First-principles data

crystal  space group  case  functional  E_vac − E_VBM [eV]
Sn₂Te₅(100) slab  C2/m, No. 12  11.7 Å thick film  DFT (PBEsol)  4.43